DFT results

With r2SCAN meta-GGA, we obtain for V$_{7}$Mn$_{8}$Si (Pm$\bar{3}$m, cubic) a relative change in magnetic moments Δm/m at ΔV/V = +1% of 1.72 %.